DFT results

Within r²SCAN ΔSCF, a Na atom occupying an Al lattice site in alpha-aluminium oxide (charge -2, atom: Al with 6 O at 1.89 to 1.93 Å, 2.7 Å from the defect) (remark: such values missed their lab check, which had only other elements) is found to have an Al 2p core-level shift relative to the perfect crystal of -1.14 eV, an Al 2p initial-state CLS vs. defect-free bulk of -1.15 eV and a core-hole screening component of the aluminum 2p XPS chemical shift vs. the defect-free crystal of 0.01 eV.